Simulation summary

Calculations on Ag on Si's site in 4H-SiC (P63mc) (4H polytype, charge +1, spin 1, on the hexagonal site of Si, about C1 symmetry) with PBEsol on HSE06 geometries yield a total spin population on the Ag atoms of 0.30 electrons, a total spin population on the C atoms of 1.51 electrons and a total spin population on the Si atoms of 0.19 electrons. With DD-PBE0 on HSE06 geometries, we obtain for the (Ag_Zn–N_O) defect complex in ZnO (charge state 0, total spin 1, approximate point group C1) (remark: the ground state is unsure) a total spin population on the Ag atoms of 0.44 electrons, a total spin population on the N atoms of 1.02 electrons, a total spin population on the O atoms of 0.42 electrons and a total spin population on the Zn atoms of 0.12 electrons.